Computed values

r²SCAN run on MgCo2O3 [Cmc2_1, orthorhombic] finished: net spin moment = 1.00 Bohr magnetons per atom
PBE run on CsLiCoF4 [P4/mmm], at 3 GPa finished: net spin moment = 0.00 Bohr magnetons per atom